Q: What does vdW-DF-cx give for boron tribromide (BBr3) (No. 176) (at 3 gigapascals)?
A: The calculated band gap is 2.97 eV.

Q: What does PET-OMat-S+D3(BJ) (machine-learned potential) give for Sn7GeAs8Se8 (No. 3) (at 2 gigapascals)?
A: The volume is 26.0 Å³ per atom.